First-principles data

compound; symmetry; functional; result
Tl2ScPaTe4; P2/m; r2SCAN+rVV10; "ρλ product along the least favorable axis 593 ×10⁻¹⁶ Ω m²; current spin polarization 100 %"
CoGaLaN; No. 129; r²SCAN; "shear elastic modulus 54.3 GPa; Young's modulus of elasticity 142 GPa; Poisson ratio (ν) 0.30; mass per unit volume 7.23 g/cc; inverse volume compressibility 118 GPa; universal anisotropic index 0.18"
GdAg6O8Cl; Fm-3m; r²SCAN; "CIE 1976 lightness 61; a* -15; b* 3; chroma C* 15"
Cm2Tl3Pb3; Pmmm; r²SCAN; density of states at the Fermi level 0.52 per eV per atom